DFT results

At the PBEsol level, Si: silicon with 1 As and 1 Sb added, and 3 Si removed, in charge state −1, structure 3e5df5 shows an E − E_initial of -0.35 eV. At the PBEsol level, HfO2: monoclinic HfO2 with 1 C and 1 F added, and 3 O removed, in charge state −1, structure 6a8d27 shows an E − E_initial of -0.59 eV. According to PBEsol, MoSe2: monolayer MoSe2 with 1 C, 1 O and 1 H added, and 1 Se removed, structure c4d7f2 has an E − E_initial of 1.49 eV. According to PBEsol, MoS2: monolayer MoS2 with 4 O added, structure 8405b5 has an E − E_initial of -5.27 eV. According to PBEsol, model 093488 of an alpha-quartz SiO₂ cell with 2 oxygen and 2 hydrogen atoms inserted has an E − E_initial of 0.10 eV. At the PBEsol level, SiC: 4H-SiC with 2 C and 3 O added, in charge state −1, structure 12392a shows an E − E_initial of 1.22 eV. At the PBEsol level, Cu: the Cu(111) surface with 1 O and 1 Si added, structure c40bd5 shows an E − E_initial of -0.02 eV. According to PBEsol, TiN: the TiN(001) surface with 1 O and 2 H added, and 1 Ti removed, structure 3717ed has an E − E_initial of -1.68 eV. At the PBEsol level, ZrO2: monoclinic ZrO2 with 1 N, 1 Ti and 1 H added, and 1 Zr removed, in charge state −2, structure 427e2e shows an E − E_initial of -2.23 eV. At the PBEsol level, InP: InP with 1 P, 1 Si, 1 Zn and 1 H added, and 2 In removed, structure 268352 shows an E − E_initial of -0.41 eV. At the r²SCAN level, GaN: GaN with 2 C and 1 Si added, and 1 Ga and 1 N removed, in charge state +2, structure 9b0b93 shows an E − E_initial of -1.01 eV. According to PBEsol, Ge: germanium with 1 As added and 2 Ge removed, in charge state +1, structure 3122b0 has an E − E_initial of 0.00 eV. According to PBEsol, GaAs: GaAs with 1 As, 1 Zn and 1 H added, and 2 Ga removed, in charge state −2, structure 7b99cc has an E − E_initial of -2.61 eV.